Computed values

Q: What does DFT-r2SCAN give for interstitial O in amorphous In-Ga-Zn oxide (In:Ga:Zn = 1:4:1) (at a site where it rests at charge 0 as a peroxide ion, with O bonded to Ga at 1.91 Å, Zn at 1.94 Å, and O bonded to Ga at 1.86 Å, In at 2.26 Å, Fermi level at the conduction band minimum, against ½O2) (remark: a learned potential made the glass; not checked against measurements, and a related check on crystals missed; one site in one model; includes a lasting rearrangement of the glass)?
A: The defect formation energy E^f[X^q] for q = 0 is 0.90 eV.